| Formula | Symmetry | System | Functional | Remark | Result |
|---|---|---|---|---|---|
| ZrSe5 | Cmcm | -2.4% uniaxial strain along [001], other dimensions held | r²SCAN+D3(BJ)-ATM | - | energy relative to the unstrained cell 3.899 meV/atom; uniaxial stress, positive in tension -2.030 GPa |
| MoSrF<sub>6</sub> | P312, No. 149 | +1.6% biaxial strain parallel to (11-20) | r²SCAN | doubtful: the cells may differ in a second way, such as a distortion that only some of them made, so their differences needn't come from the stated change | energy relative to the unstrained cell -0.831 meV/atom; mean in-plane stress, positive in tension 0.682 GPa |
| SnHf<sub>2</sub>S<sub>2</sub>Se<sub>4</sub> | P3m1, No. 156 | -3% biaxial strain parallel to (0001) | PET-OMAD-S+D3(BJ) (machine-learned potential) | - | energy relative to the unstrained cell 17.95 meV/atom; mean in-plane stress, positive in tension -4.474 GPa |
| gamma-InSe | R3m, No. 160 | uniaxially strained by +3% along [1-100] | PET-OMAD-S+D3(BJ) (machine-learned potential) | - | energy relative to the unstrained cell 3.860 meV/atom; uniaxial stress, positive in tension 1.520 GPa |
| ZnK2Cs2P2 | R-3m | +1.5% biaxial strain in the (11-20) plane, other dimensions held | WC | - | energy relative to the unstrained cell 2.134 meV/atom; mean in-plane stress, positive in tension 0.584 GPa |
| CuSrTeF | P4/nmm, No. 129 | uniaxially strained by -1.2% along [100] | rev-vdW-DF2 | - | energy relative to the unstrained cell 0.354 meV/atom; uniaxial stress, positive in tension -0.805 GPa |
| 2H-WS<sub>2</sub> | P6<sub>3</sub>/mmc, No. 194 | -0.75% biaxial strain parallel to (0001) | r²SCAN+D3(BJ) | - | energy relative to the unstrained cell 2.112 meV/atom; mean in-plane stress, positive in tension -2.416 GPa |
| CsRb2KS2 | P-4m2, tetragonal | +3.6% uniaxial strain along [100], other dimensions held | PET-OMat-S+D3(BJ) (machine-learned potential) | - | energy relative to the unstrained cell 4.031 meV/atom; uniaxial stress, positive in tension 0.894 GPa |
| SnCd4Se5 | I-4 | +2% biaxial strain in the (001) plane | PET-MAD-S 1.6 (machine-learned potential) | - | energy relative to the unstrained cell 2.030 meV/atom; mean in-plane stress, positive in tension 0.506 GPa |
| AgNi<sub>3</sub>N | Pm-3m, No. 221 | -3% biaxial strain parallel to (001) | PET-OMat-S (machine-learned potential) | - | energy relative to the unstrained cell 20.93 meV/atom; mean in-plane stress, positive in tension -10.77 GPa |
| Sn<sub>2</sub>Be<sub>2</sub>P<sub>3</sub>As | C2, No. 5 | -2.4% biaxial strain parallel to (001) | r²SCAN | - | energy relative to the unstrained cell 11.93 meV/atom; mean in-plane stress, positive in tension -4.007 GPa |
| CdCu<sub>2</sub>SiS<sub>2</sub>Te<sub>2</sub> | C2, No. 5 | uniaxially strained by +2% along [001] | BEEF-vdW | - | energy relative to the unstrained cell 1.202 meV/atom; uniaxial stress, positive in tension 0.832 GPa |
| PdPtFe<sub>2</sub> | P4/mmm, No. 123 | +2.4% biaxial strain parallel to (001) | SevenNet-l3i5 (machine-learned potential) | - | energy relative to the unstrained cell 8.469 meV/atom; mean in-plane stress, positive in tension 3.697 GPa |
| AlIn<sub>4</sub>P<sub>4</sub>Sb | Imm2, No. 44 | uniaxially strained by +0.75% along [010] | r²SCAN | - | energy relative to the unstrained cell 0.416 meV/atom; uniaxial stress, positive in tension 0.676 GPa |
| SrCaCdAsSb | Cmc21 | +1% uniaxial strain along [100] | GGA-PBEsol | - | energy relative to the unstrained cell 0.653 meV/atom; uniaxial stress, positive in tension 0.736 GPa |
| Ruddlesden-Popper SnBa<sub>2</sub>O<sub>4</sub> | I4/mmm, No. 139 | uniaxially strained by -1% along [110] | GGA-PBEsol | - | energy relative to the unstrained cell 0.780 meV/atom; uniaxial stress, positive in tension -1.551 GPa |
| AlScN<sub>2</sub> | P3m1, No. 156 | -0.8% biaxial strain parallel to (0001) | GGA-PBEsol | - | energy relative to the unstrained cell 1.184 meV/atom; mean in-plane stress, positive in tension -1.867 GPa |
| K<sub>5</sub>RbP<sub>2</sub> | P3m1, No. 156 | +1.5% biaxial strain parallel to (0001) | GGA-PBEsol | - | energy relative to the unstrained cell 1.769 meV/atom; mean in-plane stress, positive in tension 0.523 GPa |
| SiC | Cmmm, No. 65 | +0.8% biaxial strain parallel to (001) | PET-OMat-S+D3(BJ) (machine-learned potential) | - | energy relative to the unstrained cell 1.657 meV/atom; mean in-plane stress, positive in tension 2.231 GPa |
| HfIrCu | Cmcm | +1.6% biaxial strain in the (010) plane | PET-OMat-S (machine-learned potential) | - | energy relative to the unstrained cell 6.306 meV/atom; mean in-plane stress, positive in tension 3.755 GPa |
| SnSi<sub>3</sub> | Cmcm, No. 63 | -2.25% biaxial strain in (100), no Poisson relaxation | r²SCAN | doubtful | energy relative to the unstrained cell 12.95 meV/atom |
| GaHg<sub>2</sub>CuTe<sub>3</sub>S | Cm, No. 8 | +3.6% biaxial strain parallel to (001) | PET-OMAD-S+D3(BJ) (machine-learned potential) | - | energy relative to the unstrained cell 8.947 meV/atom; mean in-plane stress, positive in tension 1.468 GPa |
| Al<sub>2</sub>In<sub>4</sub>PSb<sub>5</sub> | P3m1, No. 156 | -3% biaxial strain parallel to (0001) | PET-OMat-S (machine-learned potential) | - | energy relative to the unstrained cell 16.73 meV/atom; mean in-plane stress, positive in tension -2.800 GPa |
| Cd<sub>5</sub>STe<sub>4</sub> | R3m, No. 160 | uniaxially strained by -1.6% along [1-100] | GGA-PBEsol | - | energy relative to the unstrained cell 1.041 meV/atom; uniaxial stress, positive in tension -0.644 GPa |
| CuLuO<sub>2</sub> | R-3m, No. 166 | -1% biaxial strain parallel to (10-10) | GGA-PBEsol | - | energy relative to the unstrained cell 2.611 meV/atom; mean in-plane stress, positive in tension -2.958 GPa |
| VNbMoP3 | R3 | -1.6% biaxial strain in the (0001) plane | SevenNet-0 (machine-learned potential) | - | energy relative to the unstrained cell 4.409 meV/atom; mean in-plane stress, positive in tension -3.071 GPa |
| BaCaS2 | R-3m | +1.6% biaxial strain in the (0001) plane, other dimensions held | r²SCAN | - | energy relative to the unstrained cell 5.001 meV/atom; mean in-plane stress, positive in tension 1.741 GPa |
| rock-salt InN | Fm-3m, No. 225 | uniaxially strained by +1.5% along [110] | GFN1-xTB (tight binding) | - | energy relative to the unstrained cell 1.611 meV/atom; uniaxial stress, positive in tension 2.222 GPa |
| TiPdGe | P-62m | +1% uniaxial strain along [11-20] | PET-OMat-S (machine-learned potential) | - | energy relative to the unstrained cell 0.545 meV/atom; uniaxial stress, positive in tension 1.161 GPa |
| CdLiNaO<sub>2</sub> | P3m1, No. 156 | +3% biaxial strain in (11-20), no Poisson relaxation | AM05 | - | energy relative to the unstrained cell 10.04 meV/atom; mean in-plane stress, positive in tension 3.880 GPa |
| In<sub>5</sub>As<sub>2</sub>Sb<sub>3</sub> | Imm2, No. 44 | -3% biaxial strain parallel to (001) | r²SCAN+D4 | - | energy relative to the unstrained cell 13.13 meV/atom; mean in-plane stress, positive in tension -2.261 GPa |
| CaO | - | +3% strain along [110], no Poisson relaxation | r²SCAN | - | energy relative to the unstrained cell 7.839 meV/atom; uniaxial stress, positive in tension 6.193 GPa |